Computed values

Crystal & Method & Work of separation [J/m²] & Shortest distance across [Å] & Contact potential [eV] \\
\hline
Ni2In3(01-11) on MoSi2(001), fit 3 & r²SCAN+rVV10 & 2.52 & 2.34 & -0.307 \\